Relaxed structures from a DFT study of Ga on Mo's site in free-standing monolayer 2H-MoTe2

They can include metastable forms and reference structures, such as a clean host or a free molecule. Learned potentials proposed many of the starting structures, and made any amorphous part.

A slab (GaMo35Te72, charge +2, net moment 1 μB), relaxed in HSE06:
108
Lattice="21.0747 0 0 -10.5374 18.2512 0 0 0 20" pbc="T T F"
Te -8.421 17.026 7.974
Te -6.926 14.072 8.217
Te -5.113 17.21 8.215
Te 7.066 2.037 8.336
Te 3.545 2.094 8.261
Te -0.005 2.282 8.348
Te -1.784 5.145 8.344
Te 1.77 5.181 8.3
Te 12.304 11.111 8.338
Te 6.938 14.128 8.303
Te 10.494 14.132 8.266
Te -3.469 14.169 8.347
Te 5.192 17.222 8.346
Te 10.552 2.035 8.374
Te 14.044 2.03 8.41
Te 17.544 2.037 8.405
Te 5.277 5.111 8.364
Te 8.789 5.077 8.375
Te 12.295 5.067 8.393
Te 15.798 5.073 8.411
Te -3.52 8.12 8.391
Te -0.004 8.127 8.411
Te 3.518 8.139 8.38
Te 7.024 8.112 8.365
Te 10.534 8.099 8.377
Te 14.049 8.094 8.376
Te -5.246 11.112 8.358
Te -1.743 11.146 8.374
Te 5.249 11.134 8.381
Te 8.75 11.125 8.366
Te 1.752 11.155 8.381
Te 0.014 14.185 8.374
Te 3.499 14.189 8.411
Te 8.567 17.116 8.359
Te -1.709 17.235 8.355
Te 1.747 17.238 8.389
Ga -10.31 18.128 9.325
Mo -8.694 15.058 9.958
Mo -6.853 18.248 9.955
Mo 5.29 3.043 10.106
Mo 1.868 3.211 10.106
Mo 10.546 12.146 10.11
Mo -7.01 12.162 10.12
Mo 8.691 15.026 10.112
Mo -5.287 15.218 10.065
Mo -1.743 15.212 10.149
Mo -3.5 18.238 10.117
Mo 10.538 0.013 10.172
Mo 8.789 3.039 10.155
Mo 12.283 3.041 10.187
Mo 15.798 3.046 10.204
Mo -1.844 3.2 10.191
Mo -3.506 6.104 10.193
Mo 0 6.054 10.17
Mo 3.491 6.106 10.161
Mo 7.029 6.098 10.162
Mo 10.537 6.081 10.174
Mo 14.043 6.092 10.188
Mo -1.775 9.14 10.183
Mo 1.771 9.141 10.181
Mo 5.282 9.116 10.176
Mo 8.77 9.113 10.163
Mo 12.298 9.118 10.158
Mo 15.791 9.116 10.175
Mo 3.506 12.146 10.181
Mo -3.509 12.153 10.15
Mo 0 12.166 10.177
Mo 6.995 12.173 10.163
Mo 1.736 15.216 10.182
Mo 5.294 15.223 10.173
Mo 3.499 18.232 10.193
Mo 6.845 18.247 10.194
Te -8.919 17.315 11.476
Te 3.529 1.98 11.84
Te 0.008 2.154 11.801
Te 10.587 14.202 11.845
Te 8.673 17.159 11.812
Te 7.019 2.017 11.917
Te 5.27 5.056 11.924
Te 0.001 8.116 11.948
Te -5.279 11.165 11.942
Te 8.792 11.157 11.926
Te 12.299 11.161 11.921
Te -7.029 14.217 11.88
Te -3.545 14.214 11.896
Te 3.508 14.19 11.949
Te -5.29 17.23 11.878
Te -1.772 17.239 11.941
Te 10.521 2.033 11.971
Te 14.028 2.025 11.979
Te 17.555 2.032 11.99
Te -1.771 5.15 12.023
Te 1.774 5.107 11.998
Te 8.775 5.065 11.954
Te 12.282 5.074 11.975
Te 15.796 5.088 11.979
Te -3.528 8.137 11.981
Te 3.523 8.118 11.969
Te 7.034 8.105 11.971
Te 10.537 8.114 11.955
Te 14.035 8.12 11.974
Te 5.267 11.139 11.969
Te -1.767 11.168 11.968
Te 1.748 11.157 11.98
Te -0.019 14.196 11.966
Te 6.998 14.158 12.002
Te 1.725 17.236 11.98
Te 5.191 17.208 12.026

A slab (GaMo35Te72, charge +2, net moment 5 μB), relaxed in HSE06:
108
Lattice="21.0747 0 0 -10.5374 18.2512 0 0 0 20" pbc="T T F"
Te -1.767 5.147 8.143
Te 1.769 5.146 8.143
Te -6.963 14.146 8.143
Te 6.965 14.147 8.142
Te -5.195 17.209 8.143
Te 5.197 17.209 8.142
Te 3.538 2.043 8.212
Te 7.042 2.024 8.217
Te 10.538 2.035 8.197
Te 14.033 2.024 8.216
Te 17.538 2.043 8.212
Te 5.274 5.087 8.217
Te 8.784 5.071 8.213
Te 12.292 5.071 8.213
Te 15.802 5.086 8.217
Te -3.521 8.127 8.209
Te 0 8.12 8.235
Te 3.522 8.127 8.209
Te 7.031 8.108 8.198
Te 10.538 8.109 8.212
Te 14.045 8.108 8.197
Te -5.26 11.138 8.209
Te 5.261 11.138 8.208
Te 8.77 11.141 8.217
Te 12.306 11.141 8.216
Te -1.751 11.156 8.201
Te 1.751 11.156 8.201
Te -3.504 14.191 8.234
Te 0 14.189 8.201
Te 3.505 14.191 8.234
Te 10.538 14.166 8.211
Te -1.738 17.238 8.209
Te 1.739 17.238 8.208
Te 0.001 2.185 8.313
Te -8.641 17.158 8.305
Te 8.645 17.159 8.31
Mo 3.731 0.002 9.998
Mo 10.538 0.019 10.001
Mo 17.343 0.002 9.998
Mo 8.795 3.036 10.001
Mo 12.28 3.036 10.001
Mo 5.289 3.055 10
Mo 15.786 3.053 10
Mo -1.867 3.231 9.999
Mo 1.868 3.231 10
Mo 0.001 6.047 10.001
Mo -3.488 6.1 10.001
Mo 3.489 6.1 10.001
Mo 7.027 6.098 10.001
Mo 10.538 6.084 10.001
Mo 14.048 6.098 10.001
Mo -1.772 9.142 10.001
Mo 1.773 9.142 10.001
Mo 5.286 9.116 10.001
Mo 8.77 9.117 10.001
Mo 12.306 9.117 10.001
Mo 15.79 9.116 10.001
Mo -3.506 12.146 10.001
Mo 3.507 12.145 10.001
Mo 10.538 12.144 9.999
Mo -6.999 12.18 10
Mo 0 12.168 10.001
Mo 6.999 12.18 10
Mo -8.673 15.021 9.997
Mo 8.674 15.02 9.998
Mo -5.3 15.227 10
Mo -1.734 15.215 10.001
Mo 1.735 15.215 10.001
Mo 5.301 15.228 9.999
Ga -10.533 18.245 9.99
Mo -3.51 18.222 10
Mo 3.511 18.223 10
Te 0 2.185 11.686
Te -8.646 17.16 11.686
Te 8.645 17.16 11.686
Te 3.537 2.041 11.786
Te 7.041 2.024 11.784
Te 10.538 2.034 11.804
Te 14.034 2.024 11.784
Te 17.539 2.041 11.786
Te 5.274 5.086 11.785
Te 8.784 5.071 11.789
Te 12.292 5.071 11.789
Te 15.802 5.085 11.784
Te -3.521 8.126 11.793
Te 0 8.12 11.767
Te 3.522 8.126 11.793
Te 7.031 8.109 11.804
Te 10.538 8.109 11.789
Te 14.044 8.108 11.804
Te -5.261 11.139 11.793
Te 5.261 11.139 11.793
Te 8.77 11.142 11.784
Te 12.305 11.142 11.784
Te -1.751 11.157 11.801
Te 1.752 11.157 11.801
Te -3.505 14.191 11.767
Te 0.001 14.19 11.801
Te 3.506 14.191 11.766
Te 10.538 14.168 11.785
Te -1.739 17.238 11.793
Te 1.739 17.238 11.792
Te -1.767 5.146 11.857
Te 1.768 5.145 11.858
Te -6.966 14.148 11.856
Te 6.966 14.149 11.856
Te -5.198 17.209 11.856
Te 5.198 17.209 11.856

A slab (GaMo35Te72, charge +2, net moment 1 μB), relaxed in HSE06:
108
Lattice="21.0747 0 0 -10.5374 18.2512 0 0 0 20" pbc="T T F"
Te -8.52 17.133 8.045
Te -6.946 14.118 8.114
Te 6.93 14.11 8.127
Te 10.532 14.169 8.143
Te 8.488 17.115 8.084
Te -5.159 17.219 8.129
Te 5.163 17.211 8.118
Te 7.043 2.039 8.226
Te 10.539 2.041 8.208
Te 14.047 2.035 8.223
Te 3.522 2.075 8.221
Te -1.75 5.123 8.193
Te 1.75 5.124 8.205
Te 5.265 5.098 8.24
Te 8.782 5.08 8.224
Te 12.298 5.075 8.24
Te 3.514 8.12 8.232
Te 7.026 8.109 8.216
Te 10.538 8.108 8.218
Te 14.051 8.103 8.212
Te -5.249 11.121 8.212
Te -1.748 11.139 8.218
Te 1.744 11.142 8.224
Te 5.245 11.123 8.209
Te 8.759 11.135 8.198
Te 12.309 11.131 8.2
Te -3.488 14.177 8.224
Te -0.001 14.181 8.209
Te 3.485 14.174 8.221
Te -1.73 17.237 8.206
Te 1.737 17.241 8.228
Te 17.582 2.044 8.26
Te 15.819 5.074 8.262
Te -3.515 8.101 8.257
Te 0.001 8.101 8.281
Te -0.01 2.081 8.5
Ga 10.535 17.863 9.62
Mo 3.705 0.004 9.939
Mo -8.678 15.083 9.899
Mo 8.662 15.064 9.911
Mo 10.528 0.024 10.009
Mo 8.802 3.048 10.012
Mo 12.291 3.025 10.017
Mo 15.787 3.031 10.036
Mo 5.286 3.06 10.015
Mo 3.488 6.11 10.036
Mo 7.03 6.099 10.019
Mo 10.533 6.09 10.015
Mo 14.06 6.103 10.028
Mo -1.768 9.14 10.036
Mo 1.777 9.135 10.033
Mo 5.278 9.119 10.018
Mo 8.776 9.128 10.003
Mo 12.304 9.116 10.005
Mo 15.782 9.114 10.023
Mo -3.504 12.141 10.007
Mo 3.507 12.146 10.008
Mo -7 12.17 9.985
Mo -0.007 12.164 10.017
Mo 6.991 12.161 9.991
Mo 10.533 12.16 9.96
Mo -5.287 15.221 9.966
Mo -1.733 15.216 10.003
Mo 1.738 15.201 10.006
Mo 5.268 15.232 9.978
Mo -3.492 18.227 9.997
Mo 3.531 18.244 10.006
Mo 6.772 18.222 9.987
Mo 1.879 3.236 10.083
Mo -1.874 3.262 10.092
Mo -0.013 6.035 10.064
Mo -3.465 6.064 10.052
Te 8.686 17.24 11.595
Te -8.742 17.26 11.585
Te 10.538 14.223 11.695
Te 3.563 1.999 11.799
Te 7.046 2.022 11.789
Te 10.534 2.034 11.817
Te 14.029 2.014 11.813
Te 17.541 1.993 11.821
Te 0.008 2.256 11.783
Te 5.28 5.085 11.806
Te 8.785 5.075 11.808
Te 12.287 5.072 11.802
Te 15.8 5.072 11.816
Te -3.529 8.128 11.819
Te 0.004 8.131 11.809
Te 3.531 8.137 11.827
Te 7.04 8.12 11.812
Te 10.536 8.123 11.798
Te 14.033 8.121 11.826
Te 5.266 11.148 11.804
Te -5.273 11.155 11.799
Te -1.759 11.166 11.823
Te 1.753 11.165 11.816
Te 8.783 11.168 11.773
Te 12.289 11.168 11.766
Te -7.012 14.188 11.788
Te -3.52 14.199 11.761
Te -0.004 14.194 11.809
Te 3.51 14.188 11.774
Te 6.993 14.177 11.797
Te -5.224 17.214 11.806
Te -1.745 17.235 11.802
Te 1.741 17.239 11.787
Te 1.786 5.166 11.921
Te 5.183 17.198 11.854
Te -1.766 5.163 11.955

A slab (GaMo35Te72, charge +1, net moment 4 μB), relaxed in HSE06:
108
Lattice="21.0747 0 0 -10.5374 18.2512 0 0 0 20" pbc="T T F"
Te -6.948 14.126 8.13
Te 6.948 14.127 8.13
Te -8.537 17.144 8.094
Te 8.537 17.144 8.095
Te -5.159 17.214 8.136
Te 5.159 17.215 8.136
Te 7.041 2.033 8.215
Te 10.537 2.036 8.206
Te 14.034 2.033 8.215
Te 3.521 2.059 8.226
Te 17.554 2.059 8.226
Te -1.753 5.115 8.188
Te 1.753 5.115 8.189
Te 5.264 5.09 8.235
Te 8.781 5.078 8.219
Te 12.294 5.078 8.219
Te 15.811 5.09 8.236
Te -3.514 8.114 8.225
Te 3.514 8.114 8.225
Te 7.026 8.111 8.207
Te 10.537 8.113 8.213
Te 14.049 8.111 8.206
Te -5.25 11.128 8.206
Te -1.747 11.142 8.21
Te 1.747 11.142 8.21
Te 5.25 11.128 8.206
Te 8.768 11.142 8.196
Te 12.307 11.142 8.196
Te -3.488 14.177 8.215
Te 0 14.179 8.206
Te 3.488 14.177 8.215
Te 10.537 14.187 8.166
Te -1.728 17.232 8.202
Te 1.728 17.232 8.202
Te 0 8.1 8.265
Te 0 2.026 8.508
Ga 10.538 17.844 9.751
Mo -8.667 15.092 9.926
Mo 8.668 15.092 9.926
Mo 10.537 0.009 10
Mo 8.793 3.042 10.002
Mo 12.283 3.042 10.002
Mo 5.293 3.051 10.008
Mo 15.782 3.051 10.008
Mo 0 6.037 10.043
Mo -3.482 6.1 10.025
Mo 3.482 6.1 10.025
Mo 7.028 6.102 10.01
Mo 10.537 6.09 10.004
Mo 14.047 6.102 10.01
Mo -1.774 9.137 10.019
Mo 1.774 9.137 10.019
Mo 5.279 9.117 10.008
Mo 8.773 9.129 9.996
Mo 12.302 9.129 9.996
Mo 15.796 9.116 10.008
Mo -3.502 12.148 9.999
Mo 3.502 12.148 9.999
Mo -7 12.165 9.984
Mo 0 12.159 10.007
Mo 7 12.166 9.984
Mo 10.538 12.162 9.965
Mo -5.27 15.213 9.973
Mo -1.738 15.209 9.997
Mo 1.738 15.209 9.996
Mo 5.27 15.213 9.973
Mo -6.821 18.242 9.956
Mo -3.483 18.23 9.993
Mo 3.484 18.23 9.993
Mo 6.822 18.242 9.956
Mo 1.87 3.226 10.063
Mo 19.205 3.227 10.063
Te -8.678 17.237 11.648
Te 8.679 17.237 11.648
Te 10.538 14.227 11.705
Te 3.557 2.005 11.79
Te 7.047 2.02 11.787
Te 10.537 2.031 11.798
Te 14.028 2.02 11.787
Te 17.518 2.005 11.79
Te -0.001 2.233 11.773
Te 5.277 5.082 11.794
Te 8.786 5.074 11.792
Te 12.289 5.074 11.792
Te 15.798 5.082 11.793
Te -3.526 8.131 11.811
Te 0 8.124 11.79
Te 3.526 8.131 11.811
Te 7.037 8.121 11.804
Te 10.537 8.123 11.785
Te 14.038 8.121 11.804
Te -5.267 11.15 11.789
Te 5.267 11.15 11.789
Te -1.755 11.16 11.807
Te 1.755 11.16 11.807
Te 8.783 11.168 11.768
Te 12.292 11.168 11.768
Te -6.995 14.175 11.794
Te -3.51 14.192 11.765
Te 0 14.189 11.795
Te 3.51 14.191 11.765
Te 6.995 14.175 11.794
Te -5.199 17.211 11.81
Te -1.738 17.232 11.792
Te 1.738 17.232 11.792
Te 5.199 17.211 11.81
Te 1.775 5.15 11.906
Te -1.774 5.15 11.906

A slab (GaMo35Te72, charge +1), relaxed in HSE06:
108
Lattice="21.0747 0 0 -10.5374 18.2512 0 0 0 20" pbc="T T F"
Te -0.059 2.374 7.979
Te -8.51 17.011 7.979
Te 3.582 2.067 8.097
Te 7.076 2.03 8.237
Te 5.296 5.112 8.236
Te -1.8 5.176 8.175
Te 1.787 5.167 8.185
Te -6.953 14.103 8.176
Te -5.168 17.214 8.186
Te 10.562 2.03 8.282
Te 14.062 2.008 8.323
Te 8.804 5.082 8.266
Te 12.302 5.063 8.309
Te 15.797 5.05 8.305
Te -3.528 8.123 8.294
Te 0.005 8.149 8.268
Te 7.039 8.131 8.282
Te 10.536 8.121 8.308
Te 14.04 8.106 8.285
Te 3.531 8.153 8.251
Te -5.266 11.134 8.295
Te -1.747 11.158 8.268
Te 1.765 11.172 8.289
Te 5.276 11.166 8.318
Te 8.771 11.173 8.323
Te 12.272 11.155 8.306
Te -3.477 14.18 8.269
Te 0.021 14.193 8.289
Te 3.526 14.202 8.346
Te 6.992 14.207 8.328
Te -1.71 17.232 8.252
Te 1.772 17.236 8.318
Te 5.262 17.202 8.327
Te 17.564 1.954 8.371
Te 10.475 14.234 8.371
Te 8.817 17.258 8.593
Ga 0.57 0.328 9.483
Mo 3.6 0.051 9.882
Mo 1.845 3.091 9.882
Mo 5.273 3.044 9.975
Mo -1.8 3.236 10.012
Mo -0.028 6.078 10.012
Mo 3.52 6.121 10.023
Mo -8.634 15.073 10.013
Mo -5.287 15.187 10.013
Mo -3.475 18.238 10.023
Mo 10.531 0.008 10.078
Mo 12.3 3.026 10.095
Mo 15.796 3.044 10.119
Mo 8.797 3.055 10.052
Mo -3.497 6.074 10.071
Mo 7.044 6.091 10.052
Mo 10.536 6.083 10.082
Mo 14.06 6.096 10.09
Mo -1.755 9.144 10.065
Mo 1.777 9.132 10.06
Mo 5.273 9.115 10.078
Mo 8.772 9.138 10.095
Mo 12.31 9.127 10.091
Mo 15.784 9.112 10.081
Mo -7.025 12.185 10.071
Mo -3.495 12.158 10.065
Mo -0.007 12.163 10.078
Mo 3.506 12.156 10.104
Mo 7.014 12.182 10.127
Mo 10.534 12.157 10.119
Mo -1.739 15.223 10.06
Mo 1.744 15.208 10.105
Mo 3.521 18.234 10.127
Mo 8.632 15.098 10.235
Mo 5.273 15.212 10.164
Mo 6.853 18.177 10.235
Te -0.036 1.996 11.589
Te -8.826 17.22 11.589
Te 3.496 2.018 11.722
Te 7.005 2.032 11.797
Te 1.762 5.024 11.76
Te 5.262 5.05 11.797
Te 0.012 8.098 11.822
Te -3.517 14.212 11.823
Te -5.305 17.265 11.76
Te 10.518 2.034 11.869
Te 14.043 2.028 11.901
Te 17.613 2.061 11.88
Te -1.74 5.131 11.884
Te 8.774 5.065 11.859
Te 12.293 5.071 11.872
Te 15.816 5.086 11.88
Te -3.509 8.116 11.853
Te 3.511 8.094 11.856
Te 7.021 8.091 11.869
Te 10.538 8.109 11.872
Te 14.05 8.111 11.892
Te 1.74 11.136 11.873
Te 5.251 11.118 11.889
Te 8.778 11.146 11.902
Te -5.262 11.153 11.854
Te -1.758 11.152 11.872
Te 12.313 11.153 11.881
Te -6.963 14.177 11.885
Te -0.023 14.188 11.873
Te 3.471 14.171 11.905
Te 10.592 14.222 11.881
Te -1.772 17.244 11.856
Te 1.717 17.239 11.889
Te 6.93 14.108 12.02
Te 8.591 17.127 12.018
Te 5.147 17.198 12.021

A slab (GaMo35Te72, charge +1, net moment 2 μB), relaxed in HSE06:
108
Lattice="21.0747 0 0 -10.5374 18.2512 0 0 0 20" pbc="T T F"
Te -6.944 14.126 8.126
Te 6.942 14.124 8.121
Te -8.529 17.144 8.085
Te 8.522 17.141 8.087
Te -5.155 17.216 8.134
Te 5.155 17.215 8.135
Te 7.043 2.034 8.216
Te 10.539 2.037 8.209
Te 14.037 2.035 8.224
Te 3.52 2.064 8.23
Te 17.557 2.062 8.239
Te -1.75 5.108 8.199
Te 1.749 5.113 8.197
Te 5.262 5.089 8.241
Te 8.78 5.078 8.221
Te 12.294 5.078 8.221
Te 15.811 5.091 8.239
Te -3.513 8.114 8.227
Te 3.512 8.111 8.23
Te 7.024 8.109 8.206
Te 10.537 8.113 8.212
Te 14.049 8.11 8.207
Te -5.247 11.128 8.203
Te -1.745 11.14 8.212
Te 1.747 11.139 8.211
Te 5.248 11.125 8.205
Te 8.766 11.143 8.194
Te 12.309 11.142 8.191
Te -3.485 14.177 8.212
Te 0.001 14.178 8.206
Te 3.486 14.177 8.217
Te 10.537 14.189 8.159
Te -1.726 17.233 8.204
Te 1.729 17.233 8.204
Te 0 8.096 8.271
Te 0.002 2.028 8.51
Ga 10.535 17.842 9.719
Mo -8.665 15.095 9.918
Mo 8.661 15.085 9.916
Mo 10.54 0.01 10.003
Mo 5.296 3.049 10.012
Mo 8.793 3.042 10.005
Mo 12.281 3.044 10.007
Mo 15.786 3.057 10.017
Mo -3.486 6.103 10.03
Mo 3.48 6.097 10.032
Mo 7.028 6.103 10.012
Mo 10.538 6.092 10.005
Mo 14.046 6.102 10.012
Mo -1.774 9.136 10.022
Mo 1.773 9.137 10.023
Mo 5.28 9.115 10.009
Mo 8.772 9.128 9.994
Mo 12.3 9.131 9.994
Mo 15.797 9.119 10.007
Mo -3.501 12.148 9.998
Mo 3.501 12.145 9.999
Mo -6.998 12.165 9.98
Mo 0.002 12.159 10.008
Mo 6.997 12.168 9.981
Mo 10.54 12.165 9.958
Mo -5.267 15.213 9.969
Mo -1.737 15.207 9.997
Mo 1.736 15.209 9.998
Mo 5.273 15.216 9.971
Mo -6.819 18.242 9.953
Mo -3.481 18.232 9.994
Mo 3.484 18.226 9.997
Mo 6.813 18.242 9.957
Mo -1.865 3.229 10.085
Mo 1.872 3.225 10.072
Mo -0.001 6.036 10.052
Te -8.688 17.243 11.633
Te 8.683 17.237 11.634
Te 10.537 14.229 11.696
Te 3.56 2.004 11.793
Te 7.05 2.019 11.791
Te 10.537 2.032 11.802
Te 14.027 2.02 11.79
Te 17.515 1.999 11.799
Te 0.006 2.226 11.783
Te 5.278 5.08 11.797
Te 8.786 5.076 11.794
Te 12.288 5.077 11.796
Te 15.795 5.087 11.801
Te -3.529 8.136 11.814
Te 0 8.126 11.795
Te 3.527 8.131 11.813
Te 7.038 8.122 11.805
Te 10.537 8.126 11.784
Te 14.036 8.124 11.802
Te 5.268 11.15 11.788
Te -5.267 11.152 11.787
Te -1.755 11.162 11.807
Te 1.755 11.161 11.809
Te 8.784 11.171 11.762
Te 12.292 11.171 11.764
Te -6.995 14.177 11.788
Te -3.51 14.192 11.764
Te 0 14.189 11.796
Te 3.511 14.191 11.762
Te 6.995 14.177 11.793
Te -5.2 17.21 11.809
Te -1.736 17.23 11.793
Te 1.737 17.23 11.797
Te 5.199 17.207 11.815
Te 1.772 5.15 11.915
Te -1.781 5.161 11.915

A slab (GaMo35Te72, net moment 3 μB), relaxed in HSE06:
108
Lattice="21.0747 0 0 -10.5374 18.2512 0 0 0 20" pbc="T T F"
Te 10.538 14.148 8.137
Te -8.526 17.171 8.074
Te 8.527 17.17 8.075
Te 7.03 2.031 8.236
Te 10.537 2.031 8.225
Te 14.045 2.032 8.236
Te -1.74 5.11 8.216
Te 1.739 5.11 8.216
Te 8.776 5.068 8.236
Te 12.299 5.068 8.237
Te -3.51 8.114 8.239
Te 3.51 8.114 8.239
Te 7.02 8.102 8.222
Te 10.537 8.099 8.216
Te 14.055 8.102 8.222
Te -5.25 11.132 8.207
Te -1.748 11.145 8.225
Te 1.748 11.145 8.224
Te 5.25 11.131 8.207
Te 8.768 11.128 8.202
Te 12.307 11.128 8.202
Te -6.98 14.145 8.173
Te 6.98 14.145 8.172
Te -3.492 14.177 8.223
Te 0 14.183 8.218
Te 3.492 14.176 8.223
Te -5.161 17.213 8.155
Te -1.732 17.231 8.223
Te 1.732 17.231 8.223
Te 5.161 17.213 8.153
Te 3.492 2.049 8.279
Te 17.583 2.05 8.279
Te 5.252 5.08 8.251
Te 15.822 5.08 8.251
Te 0 8.105 8.273
Te -0.001 1.909 8.643
Ga 10.538 17.329 9.802
Mo 8.756 15.108 9.931
Mo 12.319 15.11 9.932
Mo 10.537 0.005 10.017
Mo 8.79 3.034 10.02
Mo 12.285 3.034 10.02
Mo 5.288 3.051 10.032
Mo 15.786 3.051 10.032
Mo -3.486 6.106 10.042
Mo 3.486 6.106 10.042
Mo 7.019 6.091 10.023
Mo 10.537 6.085 10.015
Mo 14.056 6.092 10.023
Mo -1.769 9.14 10.031
Mo 1.769 9.14 10.03
Mo 5.274 9.127 10.015
Mo 8.781 9.114 10.002
Mo 12.294 9.114 10.002
Mo 15.801 9.127 10.016
Mo -7.001 12.145 9.988
Mo -3.508 12.149 10.008
Mo 3.508 12.149 10.007
Mo 7.001 12.145 9.988
Mo 0 12.166 10.017
Mo 10.538 12.157 9.968
Mo -5.258 15.217 9.987
Mo -1.741 15.202 10.01
Mo 1.742 15.202 10.01
Mo 5.258 15.217 9.986
Mo -6.834 18.202 9.984
Mo -3.488 18.23 10.013
Mo 3.488 18.23 10.012
Mo 6.833 18.203 9.983
Mo -1.829 3.238 10.1
Mo 1.828 3.238 10.1
Mo 0 6.066 10.065
Te 10.537 14.189 11.745
Te -8.662 17.233 11.724
Te 8.662 17.232 11.722
Te 3.537 1.996 11.797
Te 7.041 2.018 11.807
Te 10.537 2.027 11.814
Te 14.033 2.018 11.807
Te 17.537 1.995 11.797
Te 0 2.183 11.794
Te 5.269 5.08 11.813
Te 8.782 5.07 11.803
Te 12.292 5.07 11.802
Te 15.805 5.08 11.813
Te -3.527 8.139 11.82
Te 0 8.14 11.812
Te 3.527 8.139 11.82
Te 7.033 8.118 11.805
Te 10.537 8.114 11.796
Te 14.041 8.118 11.805
Te -5.271 11.154 11.8
Te -1.757 11.165 11.813
Te 1.757 11.165 11.813
Te 5.27 11.154 11.8
Te 8.784 11.156 11.769
Te 12.29 11.155 11.77
Te -7.029 14.182 11.765
Te -3.514 14.185 11.78
Te 0 14.19 11.807
Te 3.514 14.185 11.779
Te 7.029 14.182 11.764
Te -5.195 17.2 11.835
Te -1.739 17.226 11.805
Te 1.74 17.226 11.804
Te 5.195 17.2 11.834
Te -1.771 5.168 11.926
Te 1.771 5.168 11.925

A slab (GaMo35Te72, net moment 3 μB), relaxed in HSE06:
108
Lattice="21.0747 0 0 -10.5374 18.2512 0 0 0 20" pbc="T T F"
Te 0.017 2.318 8.06
Te -1.782 5.194 8.136
Te 8.539 17.078 8.059
Te 5.148 17.198 8.135
Te 10.525 2.029 8.245
Te 14.021 2.022 8.217
Te 17.546 2.038 8.17
Te 12.286 5.074 8.246
Te 15.796 5.098 8.217
Te 1.795 5.182 8.156
Te -3.526 8.149 8.232
Te 0 8.149 8.243
Te 3.524 8.138 8.239
Te 14.043 8.122 8.245
Te 5.251 11.13 8.238
Te -1.759 11.169 8.247
Te 1.745 11.16 8.238
Te 6.947 14.106 8.156
Te -0.015 14.19 8.247
Te 3.48 14.176 8.242
Te 1.717 17.23 8.232
Te 3.534 1.983 8.285
Te 7.031 2.016 8.272
Te 5.275 5.071 8.258
Te 8.78 5.068 8.26
Te 7.03 8.109 8.251
Te 10.539 8.114 8.26
Te 8.783 11.147 8.258
Te -5.26 11.155 8.259
Te 12.307 11.154 8.272
Te -6.983 14.178 8.265
Te -3.513 14.196 8.292
Te 10.587 14.199 8.284
Te -5.233 17.21 8.265
Te -1.753 17.229 8.259
Te -8.733 17.209 8.432
Ga 20.817 0.149 9.62
Mo -1.807 3.218 9.916
Mo 6.848 18.207 9.916
Mo 10.536 0.006 10.04
Mo 8.789 3.039 10.048
Mo 12.288 3.035 10.024
Mo 15.794 3.049 9.974
Mo 1.827 3.226 9.965
Mo -3.502 6.113 10.004
Mo -0.001 6.085 9.99
Mo 3.504 6.121 10.028
Mo 7.025 6.091 10.044
Mo 10.537 6.084 10.042
Mo 14.052 6.092 10.024
Mo -1.767 9.143 10.029
Mo 1.766 9.143 10.03
Mo 5.273 9.123 10.039
Mo 8.774 9.122 10.043
Mo 12.3 9.121 10.048
Mo 15.8 9.124 10.04
Mo 0 12.167 10.041
Mo 3.502 12.15 10.029
Mo 6.988 12.156 10.027
Mo 8.657 15.055 9.964
Mo 1.736 15.21 10.028
Mo 5.267 15.21 9.99
Mo 3.493 18.228 10.004
Mo 5.279 3.05 10.052
Mo -6.992 12.158 10.063
Mo -3.503 12.151 10.056
Mo 10.536 12.154 10.051
Mo -8.674 15.089 10.131
Mo -5.266 15.207 10.091
Mo -1.737 15.209 10.056
Mo -6.867 18.218 10.131
Mo -3.488 18.227 10.063
Te 0.027 2.054 11.587
Te 8.773 17.2 11.587
Te 17.595 2.009 11.695
Te 7.032 2.029 11.836
Te 10.549 2.032 11.831
Te 14.068 2.022 11.785
Te 3.486 2.06 11.819
Te -1.758 5.096 11.807
Te 1.753 5.128 11.832
Te 5.26 5.087 11.824
Te 8.782 5.072 11.831
Te 12.303 5.064 11.815
Te 15.82 5.057 11.784
Te -3.512 8.111 11.817
Te -0.002 8.11 11.79
Te 3.512 8.128 11.828
Te 7.025 8.112 11.835
Te 10.536 8.11 11.83
Te 14.052 8.1 11.831
Te -5.251 11.128 11.847
Te -1.744 11.146 11.838
Te 5.255 11.146 11.828
Te 12.296 11.147 11.836
Te 1.755 11.155 11.83
Te 8.762 11.153 11.824
Te -3.483 14.178 11.845
Te 0.013 14.188 11.837
Te 3.513 14.198 11.79
Te 6.973 14.169 11.831
Te 10.496 14.202 11.819
Te -1.725 17.234 11.848
Te 1.758 17.237 11.817
Te 5.246 17.225 11.806
Te -6.957 14.126 11.922
Te -8.599 17.132 11.941
Te -5.175 17.212 11.922
